hydroxylated m-HfO2(-111) termination (per nm²: 2.3 terminal OH, 2.3 μ-OH, 2.3 H2O), surface O atom (bonded to 2 H and Hf; donating an H bond to O; 0.2 Å below the adsorbate-free surface's top heavy atom) beside intact adsorbed HfCl4, areal coverage of 0.76 per square nanometer by r2SCAN+rVV10 (remark: a bond of the surface opens) → min. O-H bond distance 0.96 angstrom, largest bond length d(O–H) 0.99 angstrom, O-Hf bond distance 2.25 angstrom, donated H-bond length (H···O) 1.74 angstrom